DFT results

1. cubic PtSnSe in P2₁3: perturbation theory (r2SCAN) electronic dielectric constant supplied to AMSET 21.7
2. tetragonal AgZn₂BO₄ in I4̄2m: perturbation theory (r2SCAN) electronic dielectric constant supplied to AMSET 4.3
3. CoSbS in P213: perturbation theory (r2SCAN) electronic dielectric constant supplied to AMSET 20.7
4. zinc-blende GaSb in F4̄3m: perturbation theory (r2SCAN) electronic dielectric constant supplied to AMSET 15.2
5. orthorhombic Cu₂HgSiS₄ in Pmn2₁: perturbation theory (r2SCAN) electronic dielectric constant supplied to AMSET 8.1
6. tetragonal HgBeTe₂ in I4̄2d, temperature: 600, bands: hse06, carriers: electrons, doping: 19: perturbation theory (r2SCAN) electronic dielectric constant supplied to AMSET 9.5
7. tetragonal In₂GeS in I4̄2d: perturbation theory (r2SCAN) electronic dielectric constant supplied to AMSET 11.9
8. monoclinic Ag₂HgGeTe₃S in Cm: perturbation theory (r2SCAN) electronic dielectric constant supplied to AMSET 11.9